Computed values

NbRuNiAl (F-43m), (110) surface, 4.3 Å film | HISS | density of states within about 0.2 eV of the Fermi level: 0.431 states/eV per atom
Hf4ZrC5(110) surface (I4/mmm, tetragonal), 4.6 Å thick | r²SCAN+SOC | density of states within about 0.2 eV of the Fermi level: 0.116 states/eV per atom